DFT results

Within r2SCAN+rVV10, an isolated Sb adatom on NH-terminated TiN(111) (1 ML NH on the sites of the next N layer) (not reacted with the substrate) (remark: this method missed its lab check; an idealized termination) is found to have a binding energy relative to the free atom (positive = bound) of 0.37 eV.

Within r2SCAN+rVV10 on rev-vdW-DF2 geometries, an ordered monolayer of the silanetriol C18H40O3Si (O-H* + R-Si(OH)3 → O-Si(OH)2R* + H2O, R = octadecyl) on hydroxylated α-Al2O3(0001) (15.3 bridging OH/nm²) (5.11 molecules/nm², 1 per cell) (remark: this kind of calculation missed its lab check; such changes were mostly too negative; the silanes aren't cross-linked) is found to have a change in work function after coating, taken as the vacuum-level step with band bending neglected of 1.03 eV.

Within PBE0-D3(BJ)//ωB97X-D3(BJ), dissociative electron attachment to gas-phase SnFBr3 yielding F⁻ and SnBr3 (remark: not checked against measurements) is found to have a reaction threshold energy from thermochemistry at 0 K of 1.13 eV.

PF3 on the (111) surface of rhodium was studied in optB88-vdW//rev-vdW-DF2 (remark: the same calculation in rev-vdW-DF2 missed its lab check on binding energies), where its adsorption free energy in the harmonic approximation at 200 °C and 10 Pa equals -0.53 eV, its adsorption free energy in the harmonic approximation at 300 °C and 10 Pa equals -0.28 eV and its adsorption free energy in the harmonic approximation at 400 °C and 10 Pa equals -0.04 eV.

Within DFT (r2SCAN), layered hexagonal (held flat) Al0.67Sc0.33N with Si on 6.25% of the cation sites and compensating vacancies on 2.08% of the cation sites (stress-free, one quasi-random Al28Sc16Si3N48 cell) (remark: not checked against measurements) is found to have an a-axis lattice parameter of 3.415 angstrom and a c-axis length of 4.309 angstrom.

Within RPBE, lanthanum oxide in No. 164 (A-type structure, in shear on (11-20) along [0001], other stresses relaxed) (remark: not checked against measurements; the indices depend on the axes' setting, which may be turned 180° about c from the usual one) is found to have a shear strain (engineering) at peak stress of 45.5 %.

Within RPBE//rev-vdW-DF2, CCH2CH2CH(O)CHC(a) → CCHCH2CH(O)CHC(a) + H(a) on the W(110) facet is found to have an energy barrier for the surface reaction from the adsorbed initial state of 0.42 eV.

Within r2SCAN+rVV10, the reaction Al-O + HF → Al-F + H-O of one molecule with one Al-O bond in amorphous-phase Al2SiO5 (at one 1.8 Å bond picked as typical, with the attacked Al bonded to 4 O, and the leaving O to 1 Si and 2 Al at angles of 92° and 138° to the bond, at the transition state) (remark: a learned potential made the glass; other bonds change too) is found to have a Bader charge on Al at the site of attack of 2.50 e, a partial charge (Bader) on the leaving O of -1.58 e, an AIM charge on the fluorine atom from the reactant molecule of -0.83 e and a Bader effective charge of the H atom that undergoes transfer of 0.68 e.

Within DLPNO-CCSD(T)/CBS//B3LYP-D4 plus ωB97M-V/SMD solvation, the aqueous reaction H2O + SiH3Br → HBr + SiH3(OH) (undissociated molecules at 1 mol/L in pure water, no explicit solvent) (remark: checked against only a few measurements) is found to have a ΔG of reaction (25 °C) of 6.7 kJ/mol.

Within harmonic transition-state theory on rev-vdW-DF2, the reaction AlHF2* → AlF2* + H* on Mo(110) (remark: this method missed its lab check on barriers) is found to have a log10 kb (s⁻¹ per site, unit coverages) at 300 °C of 12.9 and a reactive sticking coefficient at 300 °C (log10) of 0.0.

Within HSE06-D3//r2SCAN+rVV10, AlMe3 adsorbed on α-cristobalite SiO2(101) with 4.9 NH2 per nm² (molecularly adsorbed at 0.61 per nm²) (remark: not checked against measurements; the surface is metastable, as it has a lower form) is found to have an adsorption energy relative to half a TMA dimer in the gas phase of -1.05 eV.

Within HSE06 ΔSCF on r2SCAN geometries, the N–vacancy complex (N_O–V_O) in cuprite cuprous oxide (charge -1, atom: N with 4 Cu at 1.81 Å, part of the defect) (remark: such values missed their lab check) is found to have a N 1s BE shift referenced to the nitrogen-on-oxygen defect with charge -1 of 0.13 eV.

Within DFT (r2SCAN), the 36 Zn atoms in amorphous Ga-Zn-O with Ga:Zn = 1:1 (no defects, quench #1) (remark: such values missed their lab check; a learned potential made the glass) is found to have a mean absolute C_Q(⁶⁷Zn) (all sites) of 20.0 MHz, a magnitude of the ⁶⁷Zn quadrupole coupling constant C_Q averaged over the 29 atoms with 4 O nearest neighbors of 21.2 MHz and a magnitude of the ⁶⁷Zn quadrupole coupling constant C_Q averaged over the 7 atoms with 5 O nearest neighbors of 15.2 MHz.

Within r2SCAN+rVV10, the reaction N-SiH3* + NH2 → N-SiH2* + NH3 (hydrogen abstraction by a radical; following N-H* + SiH3(NiPr2) → N-SiH3* + HNiPr2; the grafted Si is bonded to one NH of the surface) on β-Si3N4(0001) surface with 6.0 NH2/nm² and 6.0 NH/nm² (A_cell = 1.50 nm²) is found to have an energy of the slab's highest occupied state with respect to vacuum prior to reaction of -4.54 eV, a vacuum-aligned lowest empty level of the slab before the surface reaction of -0.65 eV and an out-of-plane dipole moment change per cell from the starting surface to the transition state (outward positive) of 0.17 e Å.

Within PBE0-D3(BJ)//ωB97X-D3(BJ), the gas-phase dissociative electron attachment e⁻ + iPrOH → CH3CH(CH2)OH + H⁻ (parent molecule: isopropanol) (remark: not checked against measurements) is found to have a reaction threshold energy from thermochemistry at 0 K of 3.60 eV.

Within transition-state theory on r2SCAN+rVV10, MoO2Cl2 adsorbed on a full inhibitor layer of butylphosphonic acid (bound by BuPO3H2 + H* → PC4H10O3* + H2; 5.1 per nm²) on H/Si(100)-(2×1) at one H per dimer atom (1.18 nm² slab cell, gas phase at 10 Pa) (remark: not checked against measurements; with estimated vibrations) is found to have a log10 of the equilibrium fractional coverage by the intact molecule at 400 °C, ignoring reactions of -9.9.